{"formula": "GaCsO2 (110) surface", "sg": "Fd-3m, cubic", "xc": "DFT (r2SCAN)", "specific surface energy [J/m^2]": 0.8}
{"formula": "Sn4ZrO10 (-112) surface", "sg": "P-1, triclinic", "xc": "DFT (r2SCAN)", "specific surface energy [J/m^2]": 1.4}
{"formula": "Pb2InI5", "sg": "I4/mcm", "case": "(001) surface", "xc": "r2SCAN+rVV10", "remark": "may be polar", "specific surface energy [J/m^2]": 0.3}
{"formula": "Ca2CoGe2O7", "sg": "P-421m", "case": "(102) surface", "xc": "DFT (r2SCAN)", "specific surface energy [J/m^2]": 1.0}